Simulation summary

[MoO(NH₃)(OH)₃(H₂O)] dissolved in water, distorted Oh, 2S+1 = 2
functional: B3LYP-D4/C-PCM with no outer waters
bond distance between Mo and the ammonia nitrogen: 2.235 angstrom
Mo–O(oxido) bond length: 1.693 angstrom
shortest distance from Mo to a coordinated hydroxide oxygen: 1.957 angstrom
d_max(Mo–OH): 1.979 angstrom
r(Mo–O_water): 2.486 angstrom

amorphous InGaZnO₄ quenched at 270 K/ps, O atom (bonded to 1 In and 2 Ga; 2.35 Å from the defect) at an O vacancy (charge 0; the missing O was bonded to 1 In, 2 Ga and 1 Zn; nearest metals Ga at 1.5 Å, Zn at 1.7 Å, Ga at 2.4 Å, In at 2.5 Å and In at 3.5 Å)
functional: r²SCAN
remark: such values missed their lab check; a learned potential made the glass
C_Q(¹⁷O): 5.65 MHz
η (EFG): 0.30

gas-phase dissociation NEtMe2 → CH2NMe2 + CH3, parent molecule: ethyldimethylamine
functional: r2SCAN-D4//ωB97X-D3(BJ)
remark: not checked against measurements
dissociation energy at 0 K: 3.06 eV

NH2 adsorbed on Ru(0001) precovered with 1.3 dmpd per nm², 1.59 nm² cell, dmpd: 2,4-dimethylpentadienyl
functional: r2SCAN+rVV10//rev-vdW-DF2
remark: the same calculation in rev-vdW-DF2 missed its lab check on clean surfaces
E_form using NH₃ gas and H₂ gas as references: -0.70 eV

CHCHCHCHCHCH on the (110) surface of tungsten
functional: rev-vdW-DF2
remark: this method missed its lab check
E_form using CH₄ gas and H₂ gas as references: 3.38 eV

gaseous RuF5, name: ruthenium pentafluoride
functional: PBE0-D3(BJ)//ωB97X-D3(BJ)
remark: not checked against measurements; a ground state's spin is unsure
adiabatic electron affinity (AEA): 4.55 eV
anion vertical electron detachment energy (VEDE): 5.26 eV

antiperovskite Y₃SnC, relaxed using the r2SCAN functional
functional: r2SCAN + spin-orbit coupling
ρ₀λ product (constant mean free path approximation): 22.5 ×10⁻¹⁶ Ω m²

Mo/Si-terminated A15 Mo3Si(100) under a thin melt-quenched Al2O3 layer, layer with 52 atoms nm⁻², mean of 2 structures, cell cross-section 95 Å²
functional: r2SCAN + Boltzmann transport
remark: this method missed its lab check on pure metals; a learned potential made the layer
drift-momentum loss fraction 1 − p on electron scattering (specular = 0): 0.553
direction-averaged (ρ − ρ_bulk)·d per surface of a thick film: 11.03 μΩ cm nm
Δρ·d per surface (thick-film limit, current along the less resistive of two orthogonal surface axes): 10.96 μΩ cm nm
Δρ·d per surface (thick-film limit, current along the higher-resistivity of two orthogonal in-plane axes): 11.10 μΩ cm nm

bare Cu(111) versus amorphous HfO2 with 6.7 OH per nm², initial uptake of (cyclopentadienyl)tris(dimethylamido)hafnium after the inhibitor butanethiol (100 Pa; a full layer wherever it stays), precursor at 10 Pa
functional: transition-state theory on rev-vdW-DF2//r2SCAN+rVV10 (no better than guessing on published processes)
remark: this method missed its lab check on sticking probabilities; first steps on ideal surfaces, not a film's selectivity; one patch of a glass that a learned potential made; this approach missed its lab check on selectivity; uptake on Cu(111) is rough; uptake on HfO2 may be too low
log10(R_Cu(111)/R_HfO₂) for uptake at 150 °C: -19.2
log10(R_Cu(111)/R_HfO₂) for uptake at 250 °C: -15.2

amorphous Ga-Zn-O with Ga:Zn = 1:2, Zn atom (bonded to 4 O; 3.69 Å from the defect) at interstitial H (charge +1; as a hydroxyl; nearest metals Zn at 2.3 Å, Ga at 2.4 Å, Ga at 2.8 Å, Zn at 3.0 Å and Zn at 3.1 Å)
functional: HSE06 on r2SCAN geometries
remark: such values missed their lab check; a learned potential made the glass; includes a lasting rearrangement of the glass
electric quadrupole interaction constant C_Q(⁶⁷Zn): -17.4 MHz

aluminium [Fm3̄m], decohesion at a (111) layer of beryllium atoms substituting for aluminum, Be coverage 3.63 atoms nm⁻² or 1 per 4 primitive 1×1 cells, no net cell charge, cleavage through a 2.30 Å interlayer gap
functional: r2SCAN+rVV10 on r2SCAN geometries
remark: not checked against measurements
energy per unit cross-sectional area to cleave into two relaxed surfaces: 2.30 J/m^2

gaseous TaCl5(AsH3), name: (arsine)pentachlorotantalum
functional: ωB97X-D3(BJ)
shortest center-to-ligand Ta-Cl distance: 2.270 angstrom
max. central atom-ligand distance d(Ta-Cl): 2.334 angstrom
Ta-As internuclear distance: 2.739 angstrom
smallest ∠(As–Ta–Cl): 78 deg
largest As–Ta–Cl bond angle: 177 deg
θ_min(Cl–Ta–Cl): 89 deg

gaseous CoF4, name: cobalt tetrafluoride
functional: ωB97M-V//ωB97X-D3(BJ)
weight of F-centered 2p orbitals in the vertical-ionization hole orbital: 100 %
RMS radius of the orbital vacated by vertical ionization: 1.8 angstrom

amorphous In-Ga-Zn oxide (In:Ga:Zn = 3:1:2), O atom (bonded to 2 In and 1 Zn at 1.96 to 2.22 Å), defect-free, quenched sample 6
functional: r2SCAN with semicore states
remark: such values missed their lab check; a learned potential made the glass; the sign means little, as η is near 1
C_Q(¹⁷O): 4.48 MHz

HCHO on the (211) surface of rhodium
functional: detailed balance with unit sticking on r2SCAN+rVV10//rev-vdW-DF2
remark: the same calculation in rev-vdW-DF2 missed its lab check on binding energies; the slab's lower magnetic state isn't used
lg(k_des/s⁻¹) at T = 200 °C: -0.5
lg(k_des/s⁻¹) at T = 300 °C: 2.4
lg(k_des/s⁻¹) at T = 400 °C: 4.4

substitution of C₃H₄N₂ for H₂O in aqueous [Zn(H₂O)₆]²⁺ to form [Zn(C₃H₄N₂)(H₂O)₅]²⁺, ligand, in any protonation state: pyrazole
functional: DLPNO-CCSD(T)/CBS//B3LYP-D4 plus ωB97M-V/SMD solvation with no outer waters
remark: the same calculation in ωB97M-V/SMD missed its lab check; the method's mean absolute error on like measurements is 9.5 log units
log stability constant (log₁₀ K) at 25 °C: 1.8